Cu4Sb4Se3STe4 (space group Pm, #6); HSE06+D3(BJ) (remark: doubtful: it includes the strain energy of another functional's geometry); ΔH_mix relative to CuSbSeTe (R-3m) and CuSbSTe (R-3m) 0.761 meV per atom